Simulation summary

crystal  case  method  remark  result
polar orthorhombic (Pca21) ZrO2 with Gd on 6.25% of the cation sites and compensating vacancies on 1.56% of the O sites  (001) film at -3% biaxial strain, one quasi-random Zr30Gd2O63 cell, uniform polarization reversal with oxygen crossing the cation planes, through Pbcm  HSE06 on r2SCAN+rVV10 geometries  4f levels left out  calculated VBM–CBM gap (at the transition state) 4.79 eV
polar orthorhombic (Pca21) Hf0.5Zr0.5O2 with Ca on 3.12% of the cation sites and compensating vacancies on 1.56% of the O sites  (001) film at 0% biaxial strain, one quasi-random Zr16Hf15CaO63 cell  DFT-PBEsol  not checked against measurements  calculated VBM–CBM gap (counting any defect levels) 3.56 eV
polar orthorhombic (Pca21) ZrO2 with Ba on 3.12% of the cation sites and compensating vacancies on 1.56% of the O sites  (001) film at -2% biaxial strain, one quasi-random Zr31BaO63 cell, uniform polarization reversal with oxygen crossing the cation planes, through Pbcm  HSE06 on r2SCAN+rVV10 geometries  -  calculated VBM–CBM gap (at the transition state) 4.97 eV
rock-salt AlN doped with 8.33 at.% Yb (cation basis)  stress-free, one quasi-random Al44Yb4N48 cell  DFT (r2SCAN)  the same calculation in HSE06 missed its lab check; 4f levels left out  calculated VBM–CBM gap (counting any defect levels) 3.61 eV